Calculated properties

With r2SCAN with HSE06 band edges, we obtain for a calcium vacancy in CaPt<sub>3</sub>O<sub>6</sub> in Cmmm (in the growth environment that most promotes this defect) (remark: further charges may be stable) a defect formation energy with E<sub>F</sub> halfway between the VBM and CBM of 1.53 eV.
With r2SCAN meta-GGA, we obtain for the (110) surface of LaPd in Cmcm (ending in La over Pd) a surface energy γ of 1.1 J m-2.
Calculations on interstitial Mg in HfO2 in Pca21 with HSE06 hybrid DFT (remark: further charges may be stable) yield a (1+/2+) thermodynamic transition level above the valence band edge of 5.00 eV and a (1+/2+) thermodynamic transition level below the conduction band edge of 1.08 eV.
With r2SCAN with HSE06 band edges, we obtain for nitrogen replacing sulfur in Cu<sub>6</sub>Zn<sub>3</sub>As<sub>4</sub>S<sub>12</sub> in R3 (site multiplicity 9, Wyckoff letter b, coordinates 0.11, 0.36, 0.74) a (1-/0) thermodynamic transition level above the valence band edge of 0.07 eV and a (1-/0) thermodynamic transition level below the conduction band edge of 1.57 eV.
With r2SCAN meta-GGA, we obtain for an YPd<sub>5</sub>Ga<sub>2</sub>(114) slab in I4/mmm (outermost layer 2 Pd, subsurface YPdGa<sub>2</sub>) a workfunction of 4.4 eV.
With PBE0, we obtain for a pair made of gallium replacing silicon and hafnium replacing silicon in low quartz (silicon dioxide) (remark: Ga_Si–Hf_Si(0) has rearranged away from the named sites; Ga_Si–Hf_Si(-1) is lower with its parts further apart) a (1-/0) thermodynamic transition level above the valence band edge of 2.30 eV.
Calculations on an InAlVF<sub>6</sub>(0001) slab in P312 (outermost layer half a plane of In, subsurface 3 F, from the bulk band edges) with r2SCAN+U yield an ionization potential of 4.2 eV.
With r2SCAN meta-GGA, we obtain for a SrAu<sub>3</sub>Ge(100) slab in P4/nmm (outermost layer SrAuGe, subsurface 2 Au) a workfunction of 3.3 eV.
With r2SCAN meta-GGA, we obtain for a chemically disordered alloy of Al<sub>4</sub>C<sub>2.875</sub>Si<sub>0.125</sub> in R-3m a formation energy of -0.1 eV/atom.
Calculations on a neutral barium vacancy in Ba<sub>2</sub>LaSbO<sub>6</sub> in C2/m (Ba-rich chemical potentials) with r2SCAN meta-GGA yield a formation energy of 9.2 eV.
With r2SCAN with HSE06 band edges, we obtain for a silicon vacancy in 21R-silicon carbide (Wyckoff site 3a, x = 0, y = 0, z = 0.62) a no-phonon line energy for hole trapping by the defect in charge state +1 of 1.50 eV, a relaxation energy for hole capture in charge state +1 of 0.26 eV, a mean phonon energy E<sub>ph</sub> for capture of a hole by the +1 charge state of 94 meV, a lower bound to the Huang-Rhys S factor for hole capture at a centre in charge state +1 of 2.8, a classical barrier height E<sub>b</sub> for nonradiative h⁺ capture at q = +1 of 1.47 eV and a luminescence peak if a centre of charge +1 captures a hole radiatively of 1.24 eV.
With HSE06 hybrid DFT, we obtain for a KSn<sub>2</sub>Cl<sub>5</sub>(102) slab in I4/mcm (outermost layer Sn, subsurface Cl, from the bulk band edges) an ionization potential of 6.6 eV.